DFT results

## tetragonal Zr2Sb2S [I4/mmm, No. 139]
PBEsol results
density of states within about 0.2 eV of the Fermi energy: 0.308 states/eV per atom

## tetragonal Mo5IrAl2 [P-4m2, No. 115]
r2SCAN results
density of states within about 0.2 eV of the Fermi energy: 0.591 states/eV per atom